Li7NbO6 (R3), +2% biaxial strain in the (10-10) plane
functional: PBE
computed bandgap: 3.78 eV